compound & case & theory & remark & molybdenum-chlorine distance in the activated complex (bond being broken) [angstrom] & magnitude of the TS imaginary frequency with the slab atoms held fixed [cm⁻¹] & net Bader charge of the adsorbate at the transition state [e] \\
\hline
MoCl4* → MoCl3* + Cl* on Mo(321) precovered with 16.2 B/nm² & 1.11 nm² cell & rev-vdW-DF2 & the search may have missed a lower arrangement of the layer & 2.97 & 76 & -1.23 \\